Calculated properties

NiAs-type TiS, Mg atom occupying a Ti lattice site (Mg_Ti), 1 in 18 | mBEEF (remark: doubtful: it includes the strain energy of another functional's geometry) | energy of substitution: 0.76 eV
WNiAl(010) slab [No. 65], 14.7 Å film | DFT (PBEsol) | workfunction: 4.49 eV
Ir3Ge [No. 140], neutral Ir-site vacancy (V_Ir) (13-fold site), 32-atom cell, Ir-rich | r2SCAN meta-GGA | E_form: 1.33 eV
SrCuGe(11-20) slab [No. 187], 12.5 Å film | TM (remark: doubtful: it includes the strain energy of another functional's geometry) | E_surf: 1.08 J/m²
NiCu(10-10) slab [No. 194], 4.3 Å film | r2SCAN meta-GGA | density of electronic states g(E) within roughly 0.2 eV on either side of the Fermi level: 0.852 states/eV per atom | spin polarisation near the Fermi level: -60.50 % | largest local magnetic moment (spin contribution): 0.749 μB
TaFe2Sn [No. 225], neutral Sn-on-Ta antisite (Sn_Ta), 32-atom cell, from the pure elements | DFT (PBEsol) (remark: not the ground state) | E_form: 1.29 eV
ScZr4N [P-1], neutral Zr vacancy (14-fold site), 36-atom cell, from the pure elements | r2SCAN+SOC (remark: doubtful: it includes the strain energy of another functional's geometry) | E_form: 3.58 eV
Pt3TiNi2Al9 [No. 146] | LAK | density of electronic states g(E) within roughly 0.4 eV on either side of the Fermi level: 0.379 states/eV per atom
Mg2AuZn3 [No. 69] | HSE06 hybrid DFT | density of electronic states g(E) within roughly 0.4 eV on either side of the Fermi level: 0.241 states/eV per atom
InP(100) slab [No. 136], 17.9 Å film | DFT-LDA | IP: 5.43 eV [observed: InP (F-43m): ionisation energy = 5.65 eV ((100) face, cleaned and annealed surface, UV photoemission)]
VCr5(010) slab [No. 65], 18.0 Å film | DFT-LDA | density of electronic states g(E) within roughly 0.2 eV on either side of the Fermi level: 0.738 states/eV per atom
Ba3Nb4O12 [No. 229], neutral interstitial H (H_i), 38-atom cell, from the pure elements | HSE06 hybrid DFT (remark: doubtful: it includes the strain energy of another functional's geometry) | E_form: 0.97 eV